DFT results

When rhombohedral Nb5V2 (No. 166) is calculated with OFR2, the mean atomic volume is 16.4 Å³/atom. When cubic BaSrTaNbO6 (No. 216) is calculated with rSCAN, the calculated energy band gap is 0.00 eV. We ran DFT-HSE06 on orthorhombic MnFeIn (No. 62) (remark: doubtful: it relaxed to a cell whose proportions differ from the given one's by over 8%) and found that its magnetic moment per atom is 2.43 μ_B/atom. We ran DFT-PBEsol on rhombohedral Sc4PtInAlGa (No. 160) and found that its DOS within ~0.2 eV of E_F is 0.582 states/eV per atom.